Calculations on ZrCu2Pb in P63/mmc with r2SCAN meta-GGA yield a crystal density of 10.00 g/cm^3, a mean nearest-neighbour distance of 2.583 Å, an a-axis length of 4.363 Å, a lattice constant c of 8.569 Å and an average of the 6 shortest interatomic distances from the Pb site of 2.685 Å.

Calculations on BaMgAu in P-62m with DFT-LDA (remark: doubtful: it includes the strain energy of another functional's geometry) yield a formation energy per atom of -0.5 eV/atom.

With DFT (PBEsol), we obtain for orthorhombic LaInO3 in Pnma (-1.2% (001) biaxial strain) a theoretical lowest direct band-gap energy E_dir of 2.945 eV.

Calculations on Tl4MnSnF12 in R-3m with DFT (PBEsol) yield a direction-averaged hole mass mh (harmonic mean) of 2.455 m₀ and a largest atomic spin magnetic moment of 2.678 μ_B.

With DFT-LDA, we obtain for CoMn in P3m1 an electronic density of states near the Fermi level (within about 0.2 eV) of 1.463 states/eV per atom, an average Fermi velocity of 2.386 10⁵ m/s, a DOS spin polarization near EF of -0.07 % and a largest atomic spin magnetic moment of 1.163 μ_B.

Calculations on CO2 in P42/mnm (external pressure of 2 GPa) with HSE06+D3 yield an a-axis length of 4.091 Å, a lattice constant c of 4.608 Å, a crystal density of 1.895 g/cm^3 and a mean nearest-neighbour distance of 1.161 Å. Experimentally, CO2 (dry ice, Pa-3) at ambient pressure has a density of 1560 kg/m³.

With vdW-DF2, we obtain for Ni3Pd3InSn in Pm (+2% biaxial strain in (010), no Poisson relaxation) an electronic density of states near the Fermi level (within about 0.2 eV) of 0.714 states/eV per atom.

With DFT (PBEsol), we obtain for Zr2FeIr in P4/mmm a bulk elastic modulus of 183 GPa.

With PET-OMAD-S (machine-learned potential), we obtain for Hg4Cd3Se2Te5 in R3m a volume per atom of 33 Å^3/atom.

With PET-OMat-S (machine-learned potential), we obtain for Y3Mg4Al2 in C2/m a volume per atom of 24 Å^3/atom.

With TASK, we obtain for YScC3N6 in Cm a lowest photon energy hν with α ≥ 10 μm⁻¹ of 4.065 eV, a power reflection coefficient at 589 nm of 13.98 %, a n(589 nm) of 2.194, an extinction coefficient at 589 nm of 0.000, a n(193 nm) of 1.998 and an extinction coefficient at 193 nm of 1.091.

Calculations on RbCrSnSe4 in P1 (P1 site ordering, fraction of unlike pairs = 67%) with r2SCAN meta-GGA yield a net magnetic moment μ of 0.4 Bohr magnetons per atom.